Computed values

Within HSE06+D3, ZrAs2O6F2 in P-3m1 (at 6 GPa) (remark: doubtful: two programs disagree under rVV10) is found to have a frequency of the lowest Γ-point optical mode (negative values denote imaginary frequencies) of 67.91 1/cm. Within DFT-LDA, Cu3LaSi in #99 is found to have a near-Fermi-level density of states (DOS, window half-width ≈ 0.2 eV) of 0.598 states/eV per atom. Within PET-OMat-S (machine-learned potential), molybdenum(VI) oxide in #173 ((10-10) in-plane biaxial strain of +1.2%) is found to have a strain energy E_s of 1.945 meV atom⁻¹ and a half-trace of the in-plane stress tensor (compression negative) of 1.959 GPa. Within SCAN, AlAuHf in #194 (remark: doubtful: it includes the strain energy of another functional's geometry) is found to have an energy difference ΔE with respect to the F-43m phase of 52.64 meV atom⁻¹. Within HISS, AgAu2Ga2 in #164 (remark: doubtful: it relaxed to a cell whose proportions differ from the given one's by over 8%) is found to have a frequency of the lowest Γ-point optical mode (negative values denote imaginary frequencies) of 64.48 1/cm. Within MS1, AuNbTi in #129 is found to have a near-Fermi-level density of states (DOS, window half-width ≈ 0.2 eV) of 0.842 states/eV per atom. Mg4MnSe2Te3 in Imm2 was studied in PBEsol+U (remark: not the ground state), where its largest on-site spin moment equals 4.598 Bohr magnetons. Within DFT (PBEsol), Cd2HgMgS4 in #6 (remark: doubtful) is found to have a static dielectric constant κ of 10.5. Au4Fr4SSe3 in #44 was studied in hybrid DFT (HSE06), where its theoretical minimum vertical band gap equals 2.673 eV. AsGa5N2P2 in #160 (constrained to the Al5N2P2As lattice) was studied in DFT (r2SCAN), where its frequency of the lowest Γ-point optical mode (negative values denote imaginary frequencies) equals 53.20 1/cm. Fe5W in #189 (constrained to the WNi5 lattice) was studied in DFT (r2SCAN), where its near-Fermi-level density of states (DOS, window half-width ≈ 0.2 eV) equals 1.051 states/eV per atom, its spin polarization near the Fermi level equals -38.73 % and its largest on-site spin moment equals 2.346 Bohr magnetons. germanium(IV) fluoride in #217 (under 2 GPa) was studied in r²SCAN+rVV10+SOC, where its theoretical E_g equals 6.12 eV.